First-principles data

formula & symmetry & theory & remark & net spin moment [μB/atom] \\
\hline
Ti$_3$Se & Pm$\bar{3}$n & DFT-r2SCAN & the magnetic order is undecided & 0.0 \\